First-principles data

ordered Ba0.5Ca0.5Te2 (#125); M06-SX; calculated largest gap near E_F: 1.209 eV; calculated ε(lowest unoccupied) − ε(highest occupied): 1.209 eV
CuAu5Mn (#123), neutral Cu vacancy (V_Cu), periodic cell with 28 atoms; r²SCAN; DOS within ~0.4 eV of E_F: 0.256 states/eV per atom; spin polarisation near the Fermi level: -6.32 %; total magnetic moment per cell: 19.17 μB; maximum site-projected spin moment: 4.504 μB